Simulation summary

We ran r2SCAN with HSE06 band edges + a hydrogenic model with r2SCAN's band mass on interstitial Au in cubic CdS (F-43m, No. 216) (under the most favourable growth conditions for the dopant, Δμ_Au = 0 eV relative to the elemental phase) (remark: a lower state may be missing; not checked against measurements) and found that its energy of formation for net charge 0 with the electron chemical potential at the VBM is 2.06 eV. When the band of the skeletal bend at CH bonded to two C (the 2nd highest in wavenumber of 3 such; one mode per cell) at the reacting site after the step N-H* + SiPh(OMe)3 → N-SiPh(OMe)2* + MeOH on β-Si₃N₄(0001) with NH₂ and NH coverages of 6.0 and 6.0 nm⁻² (lateral cell size 1.5 nm²) is calculated with r2SCAN+rVV10 (remark: the product may have lower forms), the participation of the named motion in the band is 66 %. We ran rev-vdW-DF2 on atomic O on CH₂CHCHCH₂-precovered Mo(110) (1.8 CH₂CHCHCH₂/nm²) (simulation cell of 1.12 nm² in the surface plane) (remark: this method missed its lab check on clean surfaces; the layer has a lower arrangement that the search missed) and found that its formation energy relative to H₂O(g) and H₂(g) is -1.94 eV and its change in adsorption energy relative to the clean surface (positive = weaker binding) is -0.11 eV. We ran r2SCAN+rVV10 on Cr-doped zinc-blende GaN (4.17% of cations replaced) (zero pressure, one Ga₄₆Cr₂N₄₈ SQS) (remark: not checked against measurements) and found that its ΔE relative to wurtzite is 14.4 meV per formula unit. When an O vacancy plus added NH near the interface between amorphous SiO₂ and the amorphous InGaZnO₄ beneath it (depth in a-InGaZnO₄ = 2.2 Å, relative to interface 1) is calculated with TASK (remark: one site in one model; a metastable level in HSE06; the glass itself may hold the carrier; the passivant doesn't stay bonded at the defect; the defect moves or rebonds away from this site; includes a wider rearrangement of the stack; an unsure charge correction; the same calculation in HSE06 missed its lab check), the ε(+5/+4) − E_VBM, a-InGaZnO₄ is 0.72 eV and the ε(+4/+3) − E_VBM, a-InGaZnO₄ is 1.57 eV. We ran r2SCAN+rVV10 on the reaction Se-Se + H2 → Se-H + H-Se of one molecule with one Se-Se bond in As₂Se₃ (amorphous) (at one 2.37 Å bond picked for a low product, with the attacked Se bonded to 1 Se and 1 As, and the leaving Se to 1 Se and 1 As at an angle of 97° to the bond, with the molecule beside it, before it reacts) (remark: a learned potential made the glass) and found that its Se–Se distance between the attacked center and the leaving atom is 2.37 Å, its Se···H separation of the attacked centre and the guest molecule's attacking atom is 4.60 Å, its internuclear distance r between the attacking and transferred H atoms of the molecule is 0.75 Å and its d(Se_leaving–H_transferred) is 4.11 Å. We ran r²SCAN on Sn on C's site next to interstitial C in C (Fd-3m) (charge +1, Cs symmetry, local vibrational mode: the 3rd highest of 4 found about its light atoms, mostly of atoms other than the defect's C) (remark: the defect has a further local mode, which wasn't calculated) and found that its E_kin(atom)/E_kin(mode) for one C at 1.31 Å from the defect C is 0.28, its fraction of the mode's kinetic energy on a nearby C atom (larger contribution of 2 such atoms) is 0.17, its squared amplitude of the normalized mass-weighted eigenvector on a nearby C atom (smaller value of 2 such atoms) is 0.12 and its E_kin(atom)/E_kin(mode) for one C at 1.37 Å from the defect C is 0.04. We ran HSE06 on r2SCAN geometries on a Ga atom (bonded to 4 O at 1.83 to 1.92 Å) in a-Ga₂O₃ (sample 7, generated by quenching, no defect introduced) (remark: such values missed their lab check; a learned potential made the glass) and found that its C_Q (e²qQ/h) of ⁷¹Ga is 28.5 MHz. We ran RPBE//rev-vdW-DF2 on TaCl₅/Al₃Ta(110) (Al termination, CH₃ precoverage 7.2 nm⁻²) (simulation cell of 1.4 nm² in the surface plane) (remark: the same calculation in rev-vdW-DF2 missed its lab check on clean surfaces; an adsorbed state may be short-lived; the layer has a lower arrangement that the search missed) and found that its E_ads (negative if bound) is 0.51 eV. When an ordered monolayer of C6H6O (R-OH → RO* + ½ H2, R = phenyl) on bare Ir(111) surface (molecular coverage 4.49 nm⁻², 2 per periodic cell) is calculated with r2SCAN+rVV10 on rev-vdW-DF2 geometries (remark: not checked against measurements; a thicker slab probably binds a little more strongly), the reaction energy per molecule relative to the uncoated surface and gas-phase molecules (negative = favorable) is -0.42 eV. When a substitutional Ge impurity at the Y site paired with interstitial H in cubic Y₂O₃ (charge -1, spin 1/2, on the Y site with 6 O at a mean 2.28 Å, about C1 symmetry, nucleus: Y with 6 O at 2.13 to 2.37 Å, 3.42 Å from the atom with the most spin) is calculated with PBEsol on HSE06 geometries (remark: this charge is never the stable one), the ∫(ρ↑ − ρ↓) dV over the atom's Voronoi cell is 0.041 electrons. We ran PBE0-D3(BJ) on r2SCAN+rVV10 geometries on In₂O₃ (amorphous) (over 5 realizations of a 105-atom cell) (remark: a learned potential made the glass) and found that its theoretical median Γ-point band gap including tail states is 2.84 eV. We ran collision-limit rate theory on r2SCAN-D4//ωB97X-D3(BJ) on the gas-phase conversion of Al(CH₃)₂Cl to Al(CH₃CH₂O)(CH₃)₂ via protonolysis by CH₃CH₂OH with release of HCl (remark: the same calculation in ωB97M-V missed its lab check on rates; no saddle was found, and the real rate may be far lower) and found that its upper bound on log10 k_HPL at 100 °C (k in cm³/molecule/s) is -14.3, its upper bound on log10 k_HPL at 200 °C (k in cm³/molecule/s) is -13.4, its upper bound on log10 k_HPL at 300 °C (k in cm³/molecule/s) is -12.9 and its upper bound on log10 k_HPL at 400 °C (k in cm³/molecule/s) is -12.5. We ran ωB97M-V/SMD//B3LYP-D4 on the aqueous cleavage of the Si-N bond of Si(NHSiH3)(NH2)2-NHSiH3 (a cluster model of silicon nitride) by H2F3⁻ (3 further explicit waters, etchant at 1 mol/L, associative path) (remark: this method missed its lab check) and found that its electronic energy of the product complex relative to the isolated reactants is -166.1 kJ mol⁻¹. We ran RPBE//rev-vdW-DF2 on the reaction Co(CH₂CHCH₂)(CO)₃* → Co(CO)₃* + CH₂CHCH₂* on Co/Si-terminated CoSi(100) precovered with 2.6 CH₂CHCH₂ per nm² (simulation cell of 1.56 nm² in the surface plane) and found that its transition-state energy relative to that on the clean surface, both referenced to the gas phase is 1.37 eV. When wurtzite GaN alloyed with Ca and Hf at 8.33% and 8.33% of the cation sites, respectively (ε = +2% (biaxial), (0001) film, Ga₄₀Ca₄Hf₄N₄₈ SQS supercell, collective wurtzite-to-wurtzite inversion via the layered-hexagonal geometry) is calculated with HSE06 on r2SCAN+rVV10 geometries, the theoretical bandgap energy (at the transition state) is 2.53 eV.